| crystal | space group | case | theory | remark | result |
|---|---|---|---|---|---|
| triclinic Mn1 O2 Rb1 (110) surface | P-1 | terminated by Rb over Rb and Rb | r2SCAN+U | - | filled surface states above valence top 0.33 eV; tensile surface stress averaged over directions 0.3 N/m |
| wurtzite gallium nitride | P6_3mc | Ca-Ca pair (Ca_{Ga}–Ca_{Ga}) | r2SCAN | - | lowest energy found relative to the nearest pair (charge -2, 4.5 Å apart) -0.30 eV |
| ZnWO4 | C2/c | neutral W vacancy, W-rich | r2SCAN+rVV10 | - | formation energy 12.83 eV |
| rhombohedral Ba2 O6 Sr1 Te1 | R-3 | Sr-on-Ba antisite defect (Sr_{Ba}), under the most favorable growth conditions for the defect | r2SCAN with HSE06 band edges | further charges may be stable | formation energy with Fermi level at valence band top (charge 0) 0.18 eV |
| rhombohedral Al13 Fe3 (10-11) surface | R3c | terminated by FeAl3 over Al | r2SCAN | - | work function 4.39 eV |
| hexagonal Mo1 S4 Se2 W2 | P-6m2 | S vacancy (V_{S}), Wyckoff site 2h, x = 1/3, y = 2/3, z = 0.41 | r2SCAN+rVV10 with HSE06 band edges | further charges may be stable | unpaired electrons (charge 0) 0.00; unpaired electrons (charge -1) 1; unpaired electrons (charge -2) 0.00 |
| tetragonal praseodymium oxytelluride (103) surface | I4/mmm | terminated by O over Pr2Te, from the bulk band edges | r2SCAN | 4f levels left out | electron affinity 2.28 eV |
| SrNi2Si2 | Cmcm | (112) surface, ending in Si over Sr | r2SCAN | - | tensile surface stress averaged over directions 0.6 N/m |
| tetragonal ordered InAs0.5P0.5 (100) surface | P-4m2 | terminated by InAs over InP, from the bulk band edges | HSE06 | - | ionization potential 5.35 eV |
| 2H-tungsten disulfide | - | vacancy-N pair (V_{W}–N_{S}) | HSE06 | another spin is within 0.1 eV | net spin moment (charge -1) 2 μB |
| tetragonal Al8 Ge1 (100) surface | I4/mmm | terminated by a half layer of Al2Ge over 3 Al | r2SCAN | - | work function 4.17 eV |
| trigonal C1 Hf2 N4 | P-3m1 | Hf vacancy (V_{Hf}) | r2SCAN with HSE06 band edges | - | transition level above valence band (-3/-4) 1.71 eV; transition level below conduction band (-3/-4) 1.83 eV |
| triclinic Co1 Mo1 O6 Sr2 (10-1) surface | P-1 | terminated by a half layer of Co over SrO2 | r2SCAN+U | - | outer atoms move out from slab middle (Co) -0.55 Å |
| half-Heusler ErPtBi (100) surface | - | terminated by Pt over ErBi | r2SCAN | - | work function 3.89 eV |
| rhombohedral La1 Rh3 | R-3m | neutral La vacancy (V_{La}), La-rich growth conditions, 6c site at fractional coordinates (0, 0, 0.14) | r2SCAN | - | formation energy 4.04 eV |
| monoclinic Cu3 Ga1 In2 Se6 | C2 | substitutional N on the Se site (N_{Se}), direct coordinates 0.23 0.13 -0.0, Wyckoff symbol 4c | r2SCAN with HSE06 band edges | - | transition level above valence band (0/-1) 0.04 eV; transition level below conduction band (0/-1) 0.91 eV |
| orthorhombic Cl1 Ga1 Te1 | Pnnm | Te vacancy (V_{Te}), under the most favorable growth conditions for the defect | r2SCAN+rVV10 with HSE06 band edges | further charges may be stable | formation energy with Fermi level in mid gap 1.48 eV |
| rhombohedral ordered Mg0.5Cd0.5Te | R3m | Te vacancy (V_{Te}), under growth conditions most conducive to the defect, on the 3a site at (0, 0, 0.88) | r2SCAN+rVV10 with HSE06 band edges | - | formation energy with Fermi level at valence band top (charge +2) 0.03 eV; formation energy with Fermi level at valence band top (charge 0) 2.13 eV; formation energy with Fermi level at valence band top (charge -1) 3.88 eV; formation energy with Fermi level at valence band top (charge -2) 5.76 eV; formation energy with Fermi level at valence band top (charge -3) 8.80 eV |
| triclinic P1 S1 Se3 Y1 | P-1 | H in an interstitial position (H_{i}) | r2SCAN+rVV10 with HSE06 band edges | further charges may be stable | transition level above valence band (+1/-1) 1.54 eV; transition level below conduction band (+1/-1) 0.60 eV |
| monoclinic C4 Rh1 Sc3 (001) surface | C2/m | terminated by 2 C over 2 Sc, 2 C and Sc | r2SCAN | - | work function 2.74 eV |
| La2Cu0.25Pd0.75O4 | I4/mmm | disordered solid solution | r2SCAN | - | mixing energy -11.4 meV/atom; interaction parameter -0.424 eV per shared site; net spin moment 0.00 μB/atom; density 6.96 g/cm³; volume above Vegard's law 1.2 % |
| CuBi | Pmma | (001) surface, ending in Bi over Bi and Cu | r2SCAN+rVV10 | - | outer atoms move out from slab middle (Bi) -0.02 Å |
| LaPdAs2 | Cmcm | (010) surface, ending in As over La | r2SCAN | - | outer atoms move out from slab middle (As) -0.15 Å |
| YSc3O6 | Ia-3 | Zr on Y's site | HSE06 | - | emission width at 300 K (hole capture at charge 0) 0.67 eV |
| tetragonal barium magnesium disilicate | - | substitutional N on the O site (N_{O}), Wyckoff position 2c at (0, 0.5, 0.86), growth conditions giving the defect its lowest formation energy | r2SCAN with HSE06 band edges | - | formation energy with Fermi level in mid gap 1.62 eV |
| Mn23C6 | Fm-3m | (110) surface, ending in 5 Mn over 2 C | r2SCAN | - | work function 3.71 eV |
| Ti3VN4 | Cmmm | (201) surface, ending in Ti3VN4 over Ti3VN4 | r2SCAN | - | work function 2.89 eV |
| YNb0.75Ta0.25O4 | C2/c | disordered solid solution | HSE06 | - | calculated band gap 5.27 eV |
| monoclinic yttrium pentaphosphide | P2_1/m | - | r2SCAN with HSE06 band edges | - | p type limit above valence band -0.51 eV; n type limit below conduction band -1.13 eV |
| BaZrSi2O7 | P21/c | (100) surface, ending in O over O and Si | r2SCAN | - | surface energy 0.91 J/m2 |
| Zn2GeO4 | R-3 | (21-31) surface, ending in Zn over Zn and O | r2SCAN | - | outer atoms move out from slab middle (Zn) -0.93 Å |
| RbHSO4 | Pc | Sr on Rb's site, site 2a at 0.25 0.42 0.33, in the growth that favours it most | r2SCAN with HSE06 band edges | further charges may be stable | formation energy with Fermi level at valence band top (charge +1) -2.16 eV; formation energy with Fermi level at valence band top (charge 0) 2.08 eV |